DFT results

Compound  Symmetry  Method  Remark  Result
CuAu-ordered InAlAs2  P-4m2  HSE06  -  computed min. direct gap 1.46 eV; computed E_g (with SOC) 1.35 eV; density 4.75 g/cm3; energy above the lowest-energy combination of other phases 14 meV atom⁻¹
trigonal Zn8Te2Se5S  P3m1, No. 156  r2SCAN  -  volume 23.8 Å³ per atom
triclinic Dy15Mg2I16Cl31  P1, No. 1  HSE06  4f levels left out  computed bandgap energy 2.55 eV
cubic Os2TiSn  Fm-3m, No. 225  HSE06  -  computed min. direct gap 1.36 eV; computed E_g (with SOC) 0.68 eV